Simulation summary

crystal, case, theory, remark, result
SiO2(101) surface (α-cristobalite) bearing 4.9 OH/nm² as single silanols, "reaction O-Mn(C5H5)* + H2O + H2O → O-Mn(OH)* + CpH + H2O (co-reactant's ligand exchange; following O-H* + MnCp2 → O-Mn(C5H5)* + CpH; the grafted Mn is bonded to one O and one OH of the surface), periodic surface cell, 1.63 nm²", transition-state theory on RPBE//r²SCAN+rVV10, r2SCAN+rVV10 missed its lab check on barriers; a higher saddle may lie on the way; a second program differs on some of this step's energies; the reference surface isn't in its lowest form; the reference surface relaxed to a lower form, "log10[k(100 °C)/s⁻¹], starting from the adsorbed state 2.6; log10[k(200 °C)/s⁻¹], starting from the adsorbed state 4.7; log10[k(300 °C)/s⁻¹], starting from the adsorbed state 6.1; log10[k(400 °C)/s⁻¹], starting from the adsorbed state 7.0"
otherwise clean Ge(001)-2×1, "reaction SiCl3* → SiCl2* + Cl* (decomposition of an adsorbed fragment; the group's Cl moves to a surface Ge atom that is bonded to its site, and its Si atom bonds to a surface Ge atom that is bonded to its site) at neighbouring atoms of two dimers in one row (Ge-SiCl3 and Ge-Cl), 2.56 nm² cell", transition-state theory on rev-vdW-DF2//r²SCAN+rVV10, "r2SCAN+rVV10 missed its lab check on barriers; a state with two lone dangling bonds may have a lower, spin-polarized form", log10[k(300 °C)/s⁻¹] 4.8; log10[k(400 °C)/s⁻¹] 6.0; log10[k(500 °C)/s⁻¹] 6.9
"bare Si0.5Ge0.5(100), with buckled dimers (p(2×2))", "etch step (*Ge)(*GeCl)(*Si)SiCl → (*Ge)(*Si)SiCl2 + *Ge (Cl moving from its neighbour; once the site has reacted with 1 Cl2), 1.22 nm² cell", transition-state theory on RPBE//r²SCAN+rVV10, r2SCAN+rVV10 missed its lab check on barriers; one random arrangement of the alloy, "barrier-crossing rate constant at 25 °C, expressed as log10(k/s⁻¹) -8.8; barrier-crossing rate constant at 250 °C, expressed as log10(k/s⁻¹) 0.5; barrier-crossing rate constant at 600 °C, expressed as log10(k/s⁻¹) 5.5"
β-Si3N4(0001) with 6.0 × 10¹⁴ NH2/cm² and 6.0 × 10¹⁴ NH/cm², "etch step (*N)2(*NH)Ge(NH2) + HCl(g) → (*N)2(*NH)GeCl + NH3(g) (HCl replacing NH2; Ge in place of the reacting Si atom), supercell cross-section 1.50 nm²", transition-state theory on r²SCAN+rVV10, this method missed its lab check on barriers; a higher saddle may lie on the way; a proton is already shared or passed in the adsorbed state; the saddle covers only a later part of the step, log base 10 of the per-second reaction rate constant of the adsorbed species at 25 °C -8.9; log base 10 of the per-second reaction rate constant of the adsorbed species at 250 °C 0.5; log base 10 of the per-second reaction rate constant of the adsorbed species at 600 °C 5.6
otherwise H-saturated Si(001)(2×1) containing rebonded SB steps, "reaction GeCl4(g) → GeCl3* + Cl* (dissociative adsorption) at the two atoms of the upper terrace's last dimer (bare Si and bare Si), periodic surface cell, 4.73 nm²", transition-state theory on r²SCAN+rVV10, this method missed its lab check on barriers, "log10[k(800 °C)/s⁻¹], starting from the adsorbed state 11.3; log10[k(1000 °C)/s⁻¹], starting from the adsorbed state 11.4"
hydroxyl-covered α-Al2O3(0001) surface bearing 15.3 bridging OH groups nm⁻², "reaction O-H* + [Cu(iPr-amd)]2 → O-Cu2(iPr-amd)* + HiPr-amd (first ligand exchange; iPr-amd = N,N'-diisopropylacetamidinato), periodic surface cell, 1.37 nm²", transition-state theory on HSE06-D3(BJ)//r²SCAN+rVV10, r2SCAN+rVV10 missed its lab check on barriers; the products lie above the transition state, "log10[k(100 °C)/s⁻¹], starting from the adsorbed state -8.5; log10[k(200 °C)/s⁻¹], starting from the adsorbed state -4.0; log10[k(300 °C)/s⁻¹], starting from the adsorbed state -1.1; log10[k(400 °C)/s⁻¹], starting from the adsorbed state 0.9"